First-principles data

Formula & Space group & Functional & Calculated band gap [eV] \\
\hline
monoclinic Cu3Ga2 & C2/m, #12 & HSE06 & 0.00 \\